Computed values

Compound, Space group, System, Theory, CQ(⁷⁵As) [MHz], net unpaired spin inside the atomic Voronoi polyhedron [electrons]
zinc-blende GaAs, F-43m, "O on As's site next to a vacancy of Ga, charge 0, spin 1, about Cs symmetry, nucleus: As with 4 Ga at 2.45 to 2.48 Å, 4.13 Å from the atom with the most spin, mean of 2 alike", r²SCAN on HSE06 geometries, 14.4, 0.040